First-principles data

compound & case & theory & shortest centre–ligand Co–N bond distance [angstrom] & center-to-ligand d$_{max}$(Co–N) [angstrom] & min ∠N-Co-N [°] & maximum bond angle θ(N-Co-N) [°] \\
\hline
gaseous Co(NH2)(iPr-amd)⁻ & triplet, anion of: amido(N,N'-diisopropylacetamidinato)cobalt & ωB97X-D3(BJ) & 1.884 & 2.647 & 56 & 177 \\